Computed values

When Ag2LiRhH6 in Fm-3m, #225 is calculated with DFT-LDA, the calculated energy band gap is 1.9 eV.
When TaW2 in Fd-3m, #227 is calculated with SOGGA, the calculated energy band gap is 0.0 eV.
When GaAl6P7 in R3m, #160 is calculated with M06-2X, the calculated energy band gap is 4.3 eV.
We ran HSE06 hybrid DFT on Pb2Hg4Se3S3 in P1, #1 (+2% biaxial strain in the (001) plane) and found that its calculated energy band gap is 1.9 eV.
We ran r2SCAN meta-GGA on PtBa in P6_3/mmc, #194 and found that its calculated energy band gap is 0.0 eV.
When ScMn2Si2 in I4/mmm, #139 (on the lattice of DyMn2Si2) is calculated with HSE06 hybrid DFT, the calculated energy band gap is 0.0 eV.
We ran SCAN on InAl5As3Sb3 in P3m1 and found that its calculated energy band gap is 0.7 eV.
When CdGa4P4Se in R3m, #160 (+5.4% shear strain between [1-100] and [11-20]) is calculated with r2SCAN+D3(BJ)-ATM, the calculated energy band gap is 1.3 eV.